Within r2SCAN, Mg2Pd3Pt in Cmmm is found to have a Pd 4d orbital occupancy per atom of 9.5, a palladium 4d band centre (filled states only, Fermi level at zero) of -2.72 eV, a Pt 5d orbital occupancy per atom of 9.2 and a platinum 5d band centre (filled states only, Fermi level at zero) of -2.75 eV.

Y2CuS4 in P21/c was studied in r2SCAN, where its Y 4d orbital occupancy per atom equals 1.8, its Cu 3d orbital occupancy per atom equals 9.7, its band center ε_3d − E_VBM of occupied Cu states equals -1.82 eV, its S 3p orbital occupancy per atom equals 4.7 and its band center ε_3p − E_VBM of occupied S states equals -3.08 eV.

Within r2SCAN, Sr2Pd4CuP3 in P-4m2 is found to have a Pd 4d orbital occupancy per atom of 9.3, a palladium 4d band centre (filled states only, Fermi level at zero) of -3.57 eV, a Cu 3d orbital occupancy per atom of 9.8, a copper 3d band centre (filled states only, Fermi level at zero) of -2.55 eV, a P 3p orbital occupancy per atom of 4.0 and a phosphorus 3p band centre (filled states only, Fermi level at zero) of -3.76 eV.

NiInPaS3 in Cmcm was studied in r2SCAN, where its Pa 5f orbital occupancy per atom equals 1.7, its band center ε_5f − E_VBM of occupied Pa states equals -1.86 eV, its S 3p orbital occupancy per atom equals 4.4 and its band center ε_3p − E_VBM of occupied S states equals -3.95 eV.